- hydroxylated monoclinic HfO2(001), with 7.6 bridging OH per nm², F atom (bonded to Hf of the surface; accepting an H bond from O) of reacted F2 (split into 2 × F (on Hf)), coverage 0.95 per nm²: PBEsol ΔSCF on r2SCAN+rVV10 geometries (remark: not checked against measurements; other products may be lower) core-level F 1s binding-energy shift (relative to F bonded to F in gaseous F2) -7.50 eV